Computed values

PBEsol gives LuAlO3 [Imma] a lowest optical phonon at the zone centre (negative if imaginary) of 75.81 cm⁻¹.
r2SCAN predicts that Au3Sn6BiSb2 [C2/m, monoclinic] (ε = +1.5% along [001], all other strain components zero) has a lowest optical phonon at the zone centre (negative if imaginary) of 40.28 cm⁻¹.
r2SCAN gives Pb5S4Te [R-3m, rhombohedral] a lowest optical phonon at the zone centre (negative if imaginary) of 12.10 cm⁻¹.
PBEsol gives YCo3B2 [P6/mmm, hexagonal] (under an applied pressure of 5 GPa) a lowest optical phonon at the zone centre (negative if imaginary) of 169.8 cm⁻¹.
HSE06 gives YScIn2N4 [I4/mmm] (at 16 GPa) a lowest optical phonon at the zone centre (negative if imaginary) of 144.8 cm⁻¹.
SevenNet-0 (machine-learned potential) predicts that Nb2CuCS2 [P3m1, trigonal] has a lowest optical phonon at the zone centre (negative if imaginary) of 78.51 cm⁻¹.
HSEsol gives TaMoVCrC2 [P4mm, tetragonal] a lowest optical phonon at the zone centre (negative if imaginary) of 154.7 cm⁻¹.
r2SCAN predicts that Rb2AgBr3Cl [Amm2, orthorhombic] has a lowest optical phonon at the zone centre (negative if imaginary) of 51.39 cm⁻¹.